Simulation summary

At the r2SCAN+rVV10 level, ZrOF₂·2H₂O (No. 58) shows a lowest optic-mode frequency ω_opt,min of -53 cm⁻¹ and a max. Gamma-point phonon frequency (incl. LO/TO splitting) of 3397 cm⁻¹. According to r2SCAN+rVV10, corundum-type gallium oxide has a lowest optic-mode frequency ω_opt,min of 160 cm⁻¹, a max. Gamma-point phonon frequency (incl. LO/TO splitting) of 712 cm⁻¹ and a total width of the hyperbolic bands of 210 cm⁻¹. According to r2SCAN+rVV10, Ra₂CaCl₆ (No. 71) has a lowest optic-mode frequency ω_opt,min of 49 cm⁻¹ and a maximum phonon frequency ω_max of 234 cm⁻¹. According to r2SCAN+rVV10, CsNaTiSe₃ (No. 63) has a lowest optic-mode frequency ω_opt,min of -26 cm⁻¹ and a max. Gamma-point phonon frequency (incl. LO/TO splitting) of 390 cm⁻¹. According to r2SCAN+D4, TeCl (No. 12) has a lowest optic-mode frequency ω_opt,min of 40 cm⁻¹, a max. Gamma-point phonon frequency (incl. LO/TO splitting) of 328 cm⁻¹, a total width of the hyperbolic bands of 188 cm⁻¹ and a wavenumber of the lowest infrared-active vibration of 53 cm⁻¹. At the r2SCAN+rVV10 level, RhVO4 (I41md) shows a lowest optic-mode frequency ω_opt,min of -131 cm⁻¹ and a max. Gamma-point phonon frequency (incl. LO/TO splitting) of 822 cm⁻¹. According to r2SCAN+rVV10, Rb₂CuRhBr₆ (No. 164) has a lowest optic-mode frequency ω_opt,min of 33 cm⁻¹, a max. Gamma-point phonon frequency (incl. LO/TO splitting) of 245 cm⁻¹ and a frequency of Cu vibrating in phase with its periodic images of 80 cm⁻¹. According to r2SCAN+rVV10, SrZnAsF (No. 129) has a lowest optic-mode frequency ω_opt,min of 77 cm⁻¹, a max. Gamma-point phonon frequency (incl. LO/TO splitting) of 379 cm⁻¹ and a total width of the hyperbolic bands of 190 cm⁻¹. According to r2SCAN+rVV10, molybdenum trioxide (No. 46) has a lowest optic-mode frequency ω_opt,min of -32 cm⁻¹ and a max. Gamma-point phonon frequency (incl. LO/TO splitting) of 1028 cm⁻¹. According to r2SCAN+rVV10, CaBe₂Cl₆ (No. 15) has a lowest optic-mode frequency ω_opt,min of 52 cm⁻¹, a max. Gamma-point phonon frequency (incl. LO/TO splitting) of 651 cm⁻¹, a total width of the hyperbolic bands of 271 cm⁻¹ and a wavenumber of the lowest infrared-active vibration of 57 cm⁻¹. At the r2SCAN+rVV10 level, Cs₂PbHgI₆ (No. 87) shows a lowest optic-mode frequency ω_opt,min of -25 cm⁻¹ and a max. Gamma-point phonon frequency (incl. LO/TO splitting) of 129 cm⁻¹. At the r2SCAN+rVV10 level, Ti₂O₃(CNO)₂ (No. 8) shows a lowest optic-mode frequency ω_opt,min of 93 cm⁻¹, a max. Gamma-point phonon frequency (incl. LO/TO splitting) of 2270 cm⁻¹, a total width of the hyperbolic bands of 710 cm⁻¹ and a wavenumber of the lowest infrared-active vibration of 93 cm⁻¹. According to r2SCAN+rVV10, bismuth selenochloride (No. 62) has a lowest optic-mode frequency ω_opt,min of 23 cm⁻¹ and a max. Gamma-point phonon frequency (incl. LO/TO splitting) of 218 cm⁻¹. At the r2SCAN+rVV10 level, Cs2NaLaBr6 (I4/m) shows a lowest optic-mode frequency ω_opt,min of 20 cm⁻¹ and a maximum phonon frequency ω_max of 212 cm⁻¹. According to r2SCAN+rVV10, RbCdSbTe₃ (No. 36) has a lowest optic-mode frequency ω_opt,min of -20 cm⁻¹ and a max. Gamma-point phonon frequency (incl. LO/TO splitting) of 170 cm⁻¹. At the r2SCAN+rVV10 level, YAgSe2 (P-3m1) shows a lowest optic-mode frequency ω_opt,min of 47 cm⁻¹, a max. Gamma-point phonon frequency (incl. LO/TO splitting) of 241 cm⁻¹ and a frequency of Ag vibrating in phase with its periodic images of 62 cm⁻¹.